[PET-MAD-S 1.6 (machine-learned potential)] Hg8S5Se6TeZn4 (space group Cm): cell volume per atom = 26.3 Å³ per atom